crystal, system, theory, mean density of states in a window of roughly ±0.2 eV centred on EF [states/eV per atom]
IrO2 (iridium oxide), "(100) slab, thickness ~11 Å, S replacing the outermost O atoms", GGA-PBE, 0.623